- low-density a-InGaZnO4 model with ρ = 4.75 g·cm⁻³, Ga atom (with a share of the trapped electrons; neighbours O at 1.86, 1.87 and 2.00 Å; nearest metal In at 2.77 Å; 1.63 Å from the defect) at an O vacancy (charge 0; the missing O was bonded to 1 In and 1 Ga; nearest metals In at 1.6 Å, Ga at 1.6 Å, In at 3.2 Å, Zn at 3.6 Å and Ga at 3.8 Å): LAK ΔSCF on r2SCAN geometries (remark: not checked against measurements; a learned potential made the glass) Ga 2p BE shift vs. mean Ga BE of the defect-free film -0.09 eV
- amorphous form of Ga2O3, Ga atom (with a share of the trapped electrons; neighbours O at 1.87 and 1.94 Å; nearest metal Ga at 2.49 Å; 3.2 Å from the defect) at interstitial H (charge -1; as a hydroxyl; nearest metals Ga at 2.4 Å, Ga at 2.4 Å, Ga at 2.8 Å, Ga at 3.2 Å and Ga at 3.4 Å): HSE06 ΔSCF on r2SCAN geometries (remark: not checked against measurements; a learned potential made the glass; metals trap two of the electrons, and in HSE06 such forms are almost never as stable as charge +1; includes a lasting rearrangement of the glass; without the cell's charged background, about 0.2 eV higher per unit of positive charge) Ga 2p BE shift vs. mean Ga BE of the defect-free film 0.09 eV